r2SCAN+D3(BJ) gives As₂SSe₂ (space group C2/m) (under 1 GPa pressure) a hole mass (harmonic mean over directions) of 0.431 m_e and a median energy of the optical transitions of 2.967 eV.
HSE06 predicts that Pb₂TiBaO₆ (space group F-43m) (remark: doubtful: two programs disagree under PBEsol) has a hole mass (harmonic mean over directions) of 1.596 m_e.